Calculated properties

transition-state theory on HSE06-D3(BJ)//r²SCAN+rVV10 gives the reaction Ru(PhEt)(Et-chd) → Ru(PhEt)* + Et-chd (Ru(PhEt)(Et-chd) = (1-ethyl-1,4-cyclohexadiene)(ethylbenzene)ruthenium) at a full inhibitor layer of (dimethylamino)trimethylsilane (bound by SiMe3(NMe2) + H* → SiC3H9* + C2H7N; 2.8 per nm²) on amorphous SiO2 with 4.1 OH per 100 Å² of surface (lateral cell area 1.45 nm², under 10 Pa of gas) (remark: not checked against measurements; a higher saddle may lie on the way; crowded by its periodic images; from a constrained structure, not a true saddle; one patch of a glass that a learned potential made; other bonds change too; the constraint may raise the top; the slab has a lower form; the top is only rough; with estimated vibrations) a log10 of the net turnover frequency in s⁻¹ at 150 °C, neglecting competing reactions of -41.5, a log10 of the net turnover frequency in s⁻¹ at 250 °C, neglecting competing reactions of -34.0 and a log10 of the net turnover frequency in s⁻¹ at 350 °C, neglecting competing reactions of -28.9.